DFT results

We ran r²SCAN+rVV10 on chalcopyrite P2SiZn (I-42d) and found that its ΔEf is -0.40 eV atom⁻¹. As measured, it has a formation enthalpy of -123.9 kJ/mol.
We ran DFT (r2SCAN) on SrCaMgP2 (P3m1) and found that its volume is 26.0 Å³/atom.